First-principles data

compound  symmetry  system  theory  remark  result
orthorhombic YAgSe2  P212121  (001) surface, 13.6 Å thick layer  r2SCAN  -  ionization potential 6.1 eV
FeIr3Ga2  P4/mmm  -  r2SCAN  -  mean density of states in a window of roughly ±0.2 eV centred on EF 0.275 states/eV per atom; spin polarization P close to the Fermi level -38.23 %; largest local spin magnetic moment μ_spin 3.345 μB
tetragonal CuZn8  I4/mmm  -  PET-MAD-S 1.6 (machine-learned potential)  -  stiffness matrix element C44 11.56 GPa; Poisson's ratio (Voigt–Reuss–Hill average) 0.428; longitudinal wave velocity of the polycrystalline aggregate 3.566 km s⁻¹; vt (polycrystal) 1.267 km s⁻¹; ΘD (elastic) 178.7 K
trigonal PdNi  P3m1  (11-20) surface, 5.3 Å thick layer  HSE06  doubtful: it includes the strain energy of another functional's geometry  γ_surf 1.5 J m⁻²
rhombohedral Na3LuCl6  R-3  Cl_{i}^0 defect, 30-atom supercell, elemental reference states  r2SCAN  doubtful: the cells may differ in a second way, such as a distortion that only some of them made, so their differences needn't come from the stated change  ΔEf 0.7 eV
cubic WPd12  Im-3  -  PBEsol  -  min. optical phonon freq. at Γ (imag. as negative) 81.34 1/cm
rhombohedral HfTaVC2  R3m  (11-20) surface, 9.3 Å thick layer  HSE03  -  mean density of states in a window of roughly ±0.2 eV centred on EF 0.346 states/eV per atom
tetragonal FeGa5  I4/mcm  -  PBEsol  -  mean density of states in a window of roughly ±0.4 eV centred on EF 0.599 states/eV per atom; spin polarization P close to the Fermi level -23.15 %; largest local spin magnetic moment μ_spin 0.648 μB
tetragonal RuCoNi  I4mm  -  PBEsol  -  min. optical phonon freq. at Γ (imag. as negative) 176.5 1/cm
ordered Hf0.75Ti0.25Se2  -  V_{Hf}^0 defect (site 2 of 2) in a sheet, 36-atom supercell, elemental reference states  MACE-MPA-0 (machine-learned potential)  -  ΔEf 6.3 eV
ordered Ba0.75Ca0.25  -  slab model of the (110) surface, approximately 14 Å thick, with Eu on the outermost Ba sites  PBEsol  -  calculated bandgap energy 0.0 eV
BaGa2Ge2  Cmcm  (110) surface, 12.2 Å film  r2SCAN  -  mean density of states in a window of roughly ±0.2 eV centred on EF 0.238 states/eV per atom
orthorhombic PdPt3Ge2  Pmc21  (110) surface, 9.9 Å thick layer  PBEsol  -  γ_surf 1.4 J m⁻²
trigonal TaV3Ga2C2  P3m1  (11-20) surface, 7.4 Å thick layer  r2SCAN+D3(BJ)-ATM  doubtful: it includes the strain energy of another functional's geometry  γ_surf 3.0 J m⁻²
tetragonal LaYRu2Si2  P4mm  Sr_{La} defect, x_Sr = 25%  PBEsol  -  mean density of states in a window of roughly ±0.4 eV centred on EF 0.659 states/eV per atom
HfTa3C2As2  P3m1  neutral C vacancy (next to 3 Hf and 3 Ta), 32-atom cell  r2SCAN  -  average outward breathing displacement of the defect's nearest neighbours 0.038 Å; maximum change in position of a host atom 0.061 Å
monoclinic Cd5SSeTe3  Cm  (010) surface, 8.9 Å thick layer  PBEsol  -  electron affinity χ 4.0 eV
Si7C4Ge3  P1  -  LDA  -  mean density of states in a window of roughly ±0.4 eV centred on EF 0.145 states/eV per atom
NiSn2  Fm-3m  neutral Sn vacancy, 24-atom cell  LDA  doubtful  mean density of states in a window of roughly ±0.4 eV centred on EF 0.455 states/eV per atom
monoclinic Sb8Se3  C2/m  Te_{Se} defect (3-fold site), 1 in every 9 substituted  r2SCAN+rVV10  doubtful: it includes the strain energy of another functional's geometry  substitution energy 0.2 eV
perovskite ZnGeO3  Pnma  P_{Zn} defect, x_P = 25%  AM05  doubtful: the moment doesn't fit the electron count, so bands are partly filled on this k-mesh  total spin moment per cell 0.800 μB; largest local spin magnetic moment μ_spin 0.224 μB
tetragonal FeRh4ZnSnPb  I-4m2  -  HSE06  doubtful: it includes the strain energy of another functional's geometry  excess enthalpy over a mechanical mixture of P4/mmm FeRh4ZnPb2 and P4/mmm FeRh4ZnSn2 1.107 meV/atom
hexagonal PtPd  P-6m2  (11-20) surface, 4.1 Å thick layer  LDA  doubtful: it includes the strain energy of another functional's geometry  γ_surf 2.5 J m⁻²
tetragonal SrVCoP2  I-4m2  (100) surface, 5.7 Å thick layer  r2SCAN  doubtful  workfunction 3.5 eV
hexagonal Y2Ir3Ga  P63/mmc  (10-10) surface, 14.2 Å thick layer  GAM  -  mean density of states in a window of roughly ±0.2 eV centred on EF 0.634 states/eV per atom
monoclinic La4AuBr5  C2/m  (010) surface, 8.1 Å thick layer  HSEsol  -  mean density of states in a window of roughly ±0.2 eV centred on EF 0.450 states/eV per atom
monoclinic Na3VBr6  C2  -  PBEsol  without LO-TO splitting  highest Γ-point phonon frequency 257 1/cm
tetragonal HfIr8  I4/mmm  (110) surface, 11.6 Å thick layer  TASK  -  workfunction 4.9 eV
NiF3  -  slab model of the (11-20) surface, approximately 10 Å thick, with Br on the outermost F sites  PBEsol  -  workfunction 5.4 eV
LiZnCl3  Cmc21  sheet, 1 layer  LDA  -  calculated bandgap energy 4.5 eV
monoclinic Ta4Ti2SnPb  C2  -  PBEsol  -  V/N 18 Å^3/atom
monoclinic Nb2W2Mo3  C2/m  (100) surface, 9.9 Å thick layer  HSE03+SOC  -  workfunction 3.9 eV